Calculations on the nitrogen interstitial neighboring the carbon interstitial in diamond cubic Si in Fd-3m, no. 227 (charge 0, spin 1/2, about Cs symmetry, nucleus: Si with 4 Si at 2.33 to 2.36 Å, 3.15 Å from the atom with the most spin, mean of 2 alike) with DD-PBE0 on HSE06 geometries (remark: the isotropic part lacks core polarization) yield a Si-29 contact hyperfine constant of -31.9 MHz and a b(²⁹Si) (A∥ = a + 2b) of -4.60 MHz.